According to r²SCAN, orthorhombic Ni3PdN (space group Cmmm) has a Fermi-level density of states of 0.95 per eV per atom.

At the r2SCAN+rVV10 level, triclinic C12H12N10NiO4S2 (space group P-1) shows an average Bader charge of Ni of 1.36 e, an average Bader charge of C of 0.85 e, an average Bader charge of O of -1.24 e, an average Bader charge of N of -1.15 e, an average Bader charge of H of 0.38 e and an average Bader charge of S of 0.17 e.

At the r²SCAN level, ZnInGa5 (space group P4/mmm) shows a zz component of the In electric-field-gradient tensor in its principal axis system of -6.11 ×10²¹ V/m², an EFG asymmetry (In) of 0.00, a size of the In NMR quadrupolar coupling C_Q of 114 MHz and a maximum indium nuclear quadrupole resonance (NQR) frequency of 19.0 MHz.

At the r²SCAN level, monoclinic BaPd2BiAs (space group P21/m) shows an imaginary part of the dielectric constant due to interband transitions at 3 eV of 7.6 and an imaginary part of the dielectric constant due to interband transitions at 5 eV of 7.4.

At the r²SCAN level, hexagonal Mg4PdPtGe2 (space group P-6m2) shows a minimum palladium–germanium bond distance d_min of 2.53 Å, a minimum platinum–germanium bond distance d_min of 2.53 Å and a smallest magnesium–magnesium separation d_min of 2.83 Å.

According to r²SCAN, rhombohedral AcSb5O12 (space group R-3m) has a hole eff. mass (ab plane) of 1.8 mₑ and a hole mass parallel to the c-axis of 13 mₑ.

At the r2SCAN+U level, rhombohedral KLiMn2F6 (space group R3) shows a hole eff. mass (ab plane) of 42 mₑ.

According to r²SCAN, tetragonal SrGaAl (space group P4/nmm) has a color coordinate L* of 82, an a* of -5, a b* value of 1 and a metric chroma C*_ab of 5.

At the r²SCAN level, triclinic YCoSn2 (space group P-1) shows a Co-projected spin moment magnitude from a calculation with spin-orbit coupling of 1.11 Bohr magnetons.

At the r²SCAN level, tetragonal SrMgGe (space group P4/nmm) shows an optical reflectivity R at 450 nm of 56 %, an optical reflectivity R at 550 nm of 52 %, an optical reflectivity R at 633 nm of 47 % and an optical reflectivity R at 650 nm of 47 %.

At the r²SCAN level, monoclinic EuO2 (space group C2/m) shows a calculated minimum direct band gap of 0.54 eV.

At the r²SCAN level, orthorhombic Ta2VPt3 (space group Pmma) shows a B_0 of 246 GPa.

According to r²SCAN, tetragonal ordered Zr0.5Ti0.5Fe (space group P4/mmm) has a volume magnetization μ_0M of 0.26 T and a DOS spin polarization at E_F of -23 %.

According to r2SCAN+rVV10, orthorhombic NaInTe (space group Cmcm) has a CBM effective mass of 0.14 mₑ.

At the r²SCAN level, tetragonal FeRh4Al5 (space group P4/mmm) shows an average iron spin moment with its induced spin polarisation included of 0.30 Bohr magnetons.

According to r2SCAN+rVV10, tetragonal Mg2In2Bi (space group P4/mbm) has an imaginary part of the dielectric constant due to interband transitions at 3 eV of 8.2 and an imaginary part of the dielectric constant due to interband transitions at 5 eV of 2.3.